Simulation summary

Calculations on tetragonal ordered Hf$_{0.5}$Ti$_{0.5}$N (P4/mmm, no. 123) ((1+1) SL) with DFT (PBEsol) yield a theoretical bandgap of 0.00 eV. With HSE06@PBE, we obtain for zinc-blende CdSe (F-43m) a theoretical bandgap of 1.37 eV. Experimentally, CdSe (F-43m) has a band gap of 1.7 eV (sphalerite, 300 K, direct). With HSE06 hybrid DFT, we obtain for tetragonal H4 Na2 Pt1 (I4/mmm, no. 139) (+2% (001) biaxial strain) a theoretical bandgap of 3.30 eV. Calculations on γ-CuTi-type ZrAg with r2SCAN meta-GGA yield a theoretical bandgap of 0.00 eV. Calculations on orthorhombic HfSi$_2$ (hafnium disilicide) (Fddd, no. 70) with r2SCAN meta-GGA yield a theoretical bandgap of 0.00 eV. Experimentally, HfSi2 (Cmcm) has a band gap of 0 eV (metallic, no gap). Calculations on rhombohedral F1 O3 Rb1 (R3m, no. 160) with revPBE+D3(BJ) yield a theoretical bandgap of 2.06 eV. With mBJ, we obtain for zinc-blende BeSe (F-43m) a theoretical bandgap of 3.58 eV. Experiment gives BeSe (F-43m) a band gap of 4.3 eV (adamantine, 300 K). Calculations on zinc-blende cadmium telluride with DFT (PBEsol) yield a theoretical bandgap of 0.64 eV. Experiment gives it a band gap of 1.45 eV (298 K).